When the reaction AlH3(NMe3) → AlH2(NMe3)* + H* (AlH3(NMe3) = trihydrido(trimethylamine)aluminium) on clean ruthenium (0001) surface (cell footprint 1.01 nm²) is calculated with r²SCAN+rVV10, the Bader atomic charge of the Ru atom taking part in the reaction, at the transition state is -0.49 e, the Bader atomic charge of the Al atom taking part in the reaction, at the transition state is 2.20 e and the Bader atomic charge of the H atom taking part in the reaction, at the transition state is -0.25 e.